When 4H-SiC(0001), with one H on each top Si atom, after replacing 12.2 H per nm² by F (0.98 nm² cell) is calculated with r2SCAN+rVV10 (remark: a rebuilt layer, which a real surface needn't reach; from a provisional projection; on the hexagonally stacked one of this polytype's two terraces), the mean ICOHP per F-Si bond, added F with 1 Si neighbors is -9.07 eV and the mean ICOBI per F–Si bond, added F with 1 Si neighbors is 0.70.